Computed values

Within r²SCAN, one additional F atom incorporated in an amorphous WN matrix (mean over cells, at the most stable site) (remark: a most stable site has a host atom moved to another place, and a lower one may have been missed; a learned potential made the glass) is found to have a coordination number of F of 4.7.